LiLa(CN2)2 (P2_1/m, monoclinic) / r2SCAN+rVV10 / volume per atom 12.6 Å3/atom
Cs3Sr2Cl7 (I4/mmm, tetragonal) / HSE / calculated direct gap E_g^dir 6.33 eV
GaSi3C3N (Pm, monoclinic) / HSE / calculated energy gap 3.60 eV
ordered CuInSe0.5S1.5 (C2, monoclinic) / r²SCAN / calculated density 5.02 g cm⁻³ / formation energy ΔE_cp relative to the most competing phases 3 meV per atom / cohesive energy per atom 3.61 eV per atom
Ni3Si4(10-17) slab (R-3m, rhombohedral), no spin / r²SCAN / γ_surf 1.49 J/m2
Mn3Co4Ge (Im-3m, cubic) / r²SCAN / modulus of elasticity in shear 117 GPa / Young's modulus E 297 GPa
Ba2CaPd3O6(010) slab (Fmmm, orthorhombic) / r²SCAN (remark: may be polar) / γ_surf 1.35 J/m2
TiTa4S10 (R3m, rhombohedral) / r2SCAN+rVV10 / elongation of the equilibrium crystal shape 1 / percentage of total facet area from the dominant form in the equilibrium morphology 69 % / weighted surface energy of the Wulff shape 0.40 J/m2
Ti4CN3 (R-3m, rhombohedral) / r²SCAN / volume per atom 9.6 Å3/atom
BaGa2Te2Se2 (Cccm, orthorhombic) / HSE / calculated energy gap 1.83 eV
CrB-type ScGa / GGA-PBEsol / E_f -0.64 eV per atom
inverse spinel NiFe2O4 (Imma) / r2SCAN+U / site magnetic moment (max.) 3.96 μB / J_s 0.32 T; vs experiment: NiFe2O4 (inverse spinel, Fd-3m): ordered moment 4.86 μB (for Fe, tetrahedral A site, neutron diffraction); NiFe2O4 (spinel, Fd-3m): saturation magnetisation 0.34 T (298 K)
LuPtP(10-11) slab (P-6m2, hexagonal), slab: large / the study of adsorption in BEEF-vdW (on RPBE's structures) / σ_BEEF-vdW(ΔE_ads(C)) 0.48 eV / σ_BEEF-vdW(ΔE_ads(O)) 0.30 eV / BEEF-vdW error estimate for the adsorption energy of carbon relative to that of oxygen 0.70 eV
indium monosulfide (R-3m, rhombohedral) / HSE / calculated energy gap 1.60 eV; vs experiment: InS (β, orthorhombic, Pnnm): band gap 2.07 eV (indirect)
Co2CrGa (Fm-3m, cubic) / r²SCAN / calculated energy gap 0.00 eV
Li2NiW2O8 (P-1, triclinic) / r2SCAN+U / calculated energy gap 3.72 eV